{"compound": "Pd2SmP2", "space_group": "I4/mmm, tetragonal", "method": "r²SCAN", "remark": "4f moments left out", "net magnetization [μB per atom]": 0.00}
{"compound": "Ni11Ta3Se2", "space_group": "I4/mmm, tetragonal", "method": "r2SCAN+rVV10", "net magnetization [μB per atom]": 0.00}
{"compound": "TiKI3", "space_group": "Cmcm, orthorhombic", "method": "PBE", "net magnetization [μB per atom]": 0.00}
{"compound": "LiEuCl3", "space_group": "Cmcm", "method": "r2SCAN+rVV10", "remark": "the magnetic order is undecided", "net magnetization [μB per atom]": 1.40}
{"compound": "PdSb2", "space_group": "Pnnm, orthorhombic", "method": "r²SCAN", "net magnetization [μB per atom]": 0.00}
{"compound": "TaRh2Zn", "space_group": "I4/mmm", "method": "r²SCAN", "net magnetization [μB per atom]": 0.00}
{"compound": "Al3Pd2Th", "space_group": "P6/mmm, hexagonal", "method": "r²SCAN", "net magnetization [μB per atom]": 0.00}
{"compound": "SrCu2CdC6N6", "space_group": "P1, triclinic", "method": "r²SCAN", "net magnetization [μB per atom]": 0.00}
{"compound": "NbMg2Na3O6", "space_group": "C2/m, monoclinic", "method": "r²SCAN", "net magnetization [μB per atom]": 0.00}
{"compound": "Lu4BC5", "space_group": "P4/mmm", "method": "r²SCAN", "net magnetization [μB per atom]": 0.00}
{"compound": "PtMg2", "space_group": "P-3m1, trigonal", "method": "PBE", "net magnetization [μB per atom]": 0.00}
{"compound": "PbMgC2O6", "space_group": "R-3, rhombohedral", "method": "r2SCANh", "net magnetization [μB per atom]": 0.00}
{"compound": "IrFeCl6", "space_group": "P-31m, trigonal", "method": "r2SCAN+U+rVV10", "net magnetization [μB per atom]": 0.00}
{"compound": "NaMnO2", "space_group": "I41/a", "method": "r²SCAN", "net magnetization [μB per atom]": 0.00}
{"compound": "CuAg4TlSe3", "space_group": "Aem2, orthorhombic", "method": "r²SCAN", "net magnetization [μB per atom]": 0.00}
{"compound": "Ca10O(PO4)6", "space_group": "P-6", "method": "r²SCAN", "net magnetization [μB per atom]": 0.00}